Calculated properties

HSE06 predicts that silver at a substitutional site in alpha-Ge (in its lowest form at each charge) (remark: the spin is unsure; a charge isn't stable at this strain) has a defect level (0/-1) above Ev with -2% biaxial strain in the (001) plane, in the energetically preferred orientation of 0.063 eV and a defect level (0/-1) above Ev with +2% biaxial strain in the (001) plane, in the energetically preferred orientation of -0.077 eV.